Computed values

At the LAK on r2SCAN geometries level, a Zn atom (bonded to 4 O; to 5 O without the defect; 2.44 Å from the defect) at interstitial H (charge -1; as H on metal; nearest metals Zn at 1.6 Å, Zn at 1.7 Å, Zn at 2.4 Å, Zn at 2.4 Å and Zn at 3.0 Å) in gallium zinc oxide (amorphous, 1 Ga per 5 Zn) (remark: such values missed their lab check; a learned potential made the glass; usually not the lowest form at this charge) shows a ⁶⁷Zn quadrupole coupling constant (C_Q) of 27.0 MHz. At the HSE06 band edges on the r2SCAN+rVV10 line-up level, a CoAl(001)/PbTiO3(001)/CoAl(001) capacitor (P4mm film, Co-terminated electrodes) under short-circuit boundary conditions (16 cation-plane slab terminated by TiO2 at the bottom and PbO at the top, CoAl electrodes (CsCl structure type) strained in-plane to the film, abrupt interfaces, single domain, P down (toward the bottom interface)) (remark: this method missed its lab check; sensitive to spin; carriers spilled into the film in r2SCAN+rVV10, so barriers and fields reflect a pinned band edge, not the interface) shows an n-type Schottky barrier with polarisation pointing away from the interface of 1.05 eV, an n-type SBH (polarization into the interface) of 0.12 eV, a hole barrier Φh at the interface with negative bound polarization charge of 1.85 eV and a Schottky barrier for holes ΦBp (P toward the contact) of 2.78 eV.